Calculated properties

With r2SCAN+rVV10, we obtain for a vacuum-separated Hf₀.₅Zr₀.₅O₂ (110) slab containing 6 cation planes and constructed from the tetragonal structure (space group P42/nmc) (indexing cell 3.6 × 3.6 × 5.2 Å, alternate-plane Hf/Zr order, substitution per face: 2 NH for O per 26 Å²) (remark: not checked against measurements; it may have no barrier to the lower form; sensitive to the arrangement of H; only metastable; the k-mesh can miss a band edge) a mean electron affinity χ of the two faces, referenced to the bulk conduction band minimum of 1.27 eV.
With one-shot HSE06 on r2SCAN+rVV10 orbitals and geometries, we obtain for a freestanding HfO₂ membrane with (111) faces and 5 cation layers, derived from the monoclinic P21/c polymorph (clean surface, 1×2 supercell) (remark: not checked against measurements; the k-mesh can miss a band edge) a mean electron affinity χ of the two faces, referenced to the bulk conduction band minimum of 2.35 eV.
Calculations on an isolated slab with 8 metal-atom layers built from bulk ferroelectric Pca21 ZrO₂ in the (011) orientation (top and bottom surfaces each with 1 adsorbed HF per 38 Å² cell, polar direction c) with r2SCAN+rVV10 (remark: not checked against measurements; it may have no barrier to the lower form; sensitive to the arrangement of H; only metastable; the k-mesh can miss a band edge) yield an EA (bulk band edge, positive polar face) of 2.64 eV and an electron affinity E_vac − E_C (bulk E_C, surface with negative bound polarization charge) of 4.44 eV.
Calculations on a free-standing (100) film of 6 cation layers cut from brookite (Pbca) TiO2 (indexed on a 9.2 × 5.4 × 5.1 Å cell, with 1 × (O replaced by 2 F) on each face per 28 Å² cell) with r2SCAN+rVV10 (remark: not checked against measurements; the k-mesh can miss a band edge) yield a mean electron affinity χ of the two faces, referenced to the bulk conduction band minimum of 6.00 eV.